Simulation summary

We ran rigid-ion Morse (force field) on Ruddlesden-Popper distrontium stannate in I4/mmm (at 4 GPa) and found that its G_VRH is 61.15 GPa, its VRH Young's modulus is 158.8 GPa, its elastic tensor component C11 is 250.7 GPa, its elastic tensor component C12 is 68.37 GPa, its elastic tensor component C13 is 77.37 GPa and its elastic tensor component C33 is 232.0 GPa.

When Hf3VC2N2 in P3m1 is calculated with PET-OMAD-S (machine-learned potential), the G_VRH is 104.8 GPa, the VRH Young's modulus is 273.9 GPa, the elastic tensor component C11 is 420.1 GPa, the elastic tensor component C12 is 134.4 GPa, the elastic tensor component C13 is 99.27 GPa and the elastic tensor component C33 is 638.8 GPa.

When CuMg₅O₆ in Cmmm is calculated with MACE-MPA-0 (machine-learned potential), the G_VRH is 96.81 GPa, the VRH Young's modulus is 240.9 GPa, the Poisson's ratio (Voigt–Reuss–Hill average) is 0.244, the vL (polycrystal) is 8.422 km/s, the polycrystalline shear wave velocity is 4.899 km/s and the elastic Debye temperature θD is 760.3 K.

We ran EAM (force field) on Fe₂Ni₂Co in R3m and found that its G_VRH is 54.42 GPa, its VRH Young's modulus is 145.9 GPa, its elastic tensor component C11 is 270.5 GPa, its elastic tensor component C12 is 110.5 GPa, its elastic tensor component C13 is 77.98 GPa and its elastic tensor component C33 is 294.9 GPa.

When MgPbSSe in Pmm2 is calculated with PET-OMat-S (machine-learned potential), the G_VRH is 17.95 GPa and the VRH Young's modulus is 45.76 GPa.

We ran PBEsol on YSc₅N₆ in P4/mmm and found that its G_VRH is 153.4 GPa, its VRH Young's modulus is 366.6 GPa, its elastic tensor component C11 is 404.5 GPa, its elastic tensor component C12 is 94.43 GPa, its elastic tensor component C13 is 99.71 GPa and its elastic tensor component C33 is 405.9 GPa.

We ran SevenNet-l3i5+D3(BJ) (machine-learned potential) on GaIn₃Se₃S in P3m1 and found that its G_VRH is 11.95 GPa, its VRH Young's modulus is 31.80 GPa, its elastic tensor component C11 is 65.38 GPa, its elastic tensor component C12 is 33.51 GPa, its elastic tensor component C13 is 13.76 GPa and its elastic tensor component C33 is 42.67 GPa.

We ran MACE-MPA-0 (machine-learned potential) on NiPtGeSi in Pm and found that its G_VRH is 60.06 GPa, its VRH Young's modulus is 159.2 GPa, its Poisson's ratio (Voigt–Reuss–Hill average) is 0.325, its vL (polycrystal) is 4.775 km/s, its polycrystalline shear wave velocity is 2.431 km/s and its elastic Debye temperature θD is 332.7 K.

When NbTaAg₂O₆ in R3 is calculated with RPBE, the G_VRH is 32.46 GPa, the VRH Young's modulus is 89.31 GPa, the elastic tensor component C11 is 182.8 GPa, the elastic tensor component C12 is 91.37 GPa and the elastic tensor component C13 is 82.71 GPa.

When Ge5C3 in P-43m is calculated with PET-OMat-S (machine-learned potential), the G_VRH is 89.49 GPa, the VRH Young's modulus is 216.8 GPa, the elastic tensor component C11 is 215.3 GPa, the elastic tensor component C12 is 79.91 GPa, the elastic tensor component C44 is 107.9 GPa and the Poisson's ratio (Voigt–Reuss–Hill average) is 0.211.

When Al₆GaP₇ in I4̄m2 is calculated with PET-OMat-S+D3(BJ) (machine-learned potential), the G_VRH is 47.83 GPa, the VRH Young's modulus is 121.2 GPa, the elastic tensor component C11 is 160.3 GPa, the elastic tensor component C12 is 35.04 GPa, the elastic tensor component C13 is 65.25 GPa and the elastic tensor component C33 is 129.6 GPa.

We ran SevenNet-l3i5 (machine-learned potential) on Heusler AlFe₂V and found that its G_VRH is 54.40 GPa, its VRH Young's modulus is 150.5 GPa, its elastic tensor component C11 is 271.9 GPa, its elastic tensor component C12 is 187.0 GPa, its elastic tensor component C44 is 64.25 GPa and its Poisson's ratio (Voigt–Reuss–Hill average) is 0.384.

When NaMgF3 in Pm-3m is calculated with PBEsol, the G_VRH is 44.71 GPa, the VRH Young's modulus is 111.8 GPa, the elastic tensor component C11 is 154.1 GPa, the elastic tensor component C12 is 35.10 GPa and the elastic tensor component C44 is 36.88 GPa. When NaMgF3 (orthorhombic perovskite) is measured, the shear modulus is 46.7 GPa (298 K, isotropic average).

When FeVO₄ (iron orthovanadate) in Cmmm is calculated with MACE-MPA-0 (machine-learned potential) (remark: not the ground state), the G_VRH is 77.66 GPa, the VRH Young's modulus is 201.4 GPa, the Poisson's ratio (Voigt–Reuss–Hill average) is 0.297, the vL (polycrystal) is 7.740 km/s, the polycrystalline shear wave velocity is 4.162 km/s and the elastic Debye temperature θD is 631.0 K.

We ran MACE-MPA-0 (machine-learned potential) on AsGaSc₂N₄ in Pm and found that its G_VRH is 31.65 GPa, its VRH Young's modulus is 83.66 GPa, its Poisson's ratio (Voigt–Reuss–Hill average) is 0.322, its vL (polycrystal) is 5.207 km/s, its polycrystalline shear wave velocity is 2.670 km/s and its elastic Debye temperature θD is 373.1 K.

We ran SevenNet-l3i5 (machine-learned potential) on VTiC₂ in Fd3̄m and found that its G_VRH is 157.1 GPa, its VRH Young's modulus is 392.9 GPa, its maximum phonon frequency at Γ (simulation cell) is 753.1 1/cm, its energy per atom referenced to the R3̄m atomic arrangement is 3.154 meV per atom, its Poisson's ratio (Voigt–Reuss–Hill average) is 0.251 and its vL (polycrystal) is 9.407 km/s.

We ran PET-OMat-S (machine-learned potential) on Ni₅Te₈ in P3̄m1 and found that its G_VRH is 28.68 GPa, its VRH Young's modulus is 74.23 GPa, its elastic tensor component C11 is 116.2 GPa, its elastic tensor component C12 is 45.55 GPa, its elastic tensor component C13 is 40.72 GPa and its elastic tensor component C33 is 71.46 GPa.

We ran r2SCAN on RuSi (ruthenium monosilicide) in F4̄3m (remark: doubtful: the cell is unstable against strain in DFT) and found that its G_VRH is 4.80 GPa and its VRH Young's modulus is 14.23 GPa.

We ran r2SCAN on AlBiLuScO₆ in R3 and found that its G_VRH is 74.02 GPa, its VRH Young's modulus is 193.0 GPa, its elastic tensor component C11 is 302.1 GPa, its elastic tensor component C12 is 150.7 GPa and its elastic tensor component C13 is 100.4 GPa.

We ran PET-OMat-S (machine-learned potential) on CoNiAl4 in R-3m and found that its G_VRH is 42.27 GPa, its VRH Young's modulus is 112.5 GPa, its elastic tensor component C11 is 167.0 GPa, its elastic tensor component C12 is 83.13 GPa, its elastic tensor component C13 is 82.01 GPa and its elastic tensor component C33 is 167.0 GPa.

We ran PBE on CaB₆ (calcium boride) in Pm3̄m and found that its G_VRH is 84.98 GPa, its VRH Young's modulus is 214.3 GPa, its elastic tensor component C11 is 430.4 GPa, its elastic tensor component C12 is 9.09 GPa, its elastic tensor component C44 is 41.32 GPa and its Poisson's ratio (Voigt–Reuss–Hill average) is 0.261. In experiments on CaB6 (Pm-3m), the Young's modulus is 452 GPa (CaB6 type).

We ran GFN1-xTB (tight binding) on Si₇Ge in P4̄3m and found that its G_VRH is 44.71 GPa, its VRH Young's modulus is 113.5 GPa, its elastic tensor component C11 is 125.9 GPa, its elastic tensor component C12 is 60.01 GPa and its elastic tensor component C44 is 54.85 GPa.

We ran PBEsol on NbTaP₂ in Imm2 and found that its G_VRH is 119.5 GPa, its VRH Young's modulus is 301.7 GPa, its Poisson's ratio (Voigt–Reuss–Hill average) is 0.262, its vL (polycrystal) is 6.424 km/s, its polycrystalline shear wave velocity is 3.646 km/s and its elastic Debye temperature θD is 484.0 K.

When Bi₂NbTa in Pc is calculated with PET-OMAD-S (machine-learned potential), the G_VRH is 42.61 GPa, the VRH Young's modulus is 114.1 GPa, the Poisson's ratio (Voigt–Reuss–Hill average) is 0.339, the vL (polycrystal) is 3.690 km/s, the polycrystalline shear wave velocity is 1.824 km/s and the elastic Debye temperature θD is 216.2 K.